First-principles data

reaction Co(tmeda)Cl2* + Si* → Co(tmeda)Cl* + SiCl* on Co/Si-terminated CoSi2(110), tmeda: tetramethylethylenediamine
functional: optB88-vdW//rev-vdW-DF2
remark: the same calculation in rev-vdW-DF2 missed its lab check
activation barrier from the separately adsorbed reactants: 0.50 eV

m-zirconia, carbon incorporated on the oxygen sublattice neighboring hafnium incorporated on the zirconium sublattice, charge -1, spin 1/2, on the O site with 4 Zr at a mean 2.21 Å, about C1 symmetry, nucleus: O with 4 Zr at 2.14 to 2.28 Å, 2.69 Å from the atom with the most spin
functional: DFT-HSE06
remark: this charge is never the stable one
net p spin on the atom (in its PAW sphere): 0.018 electrons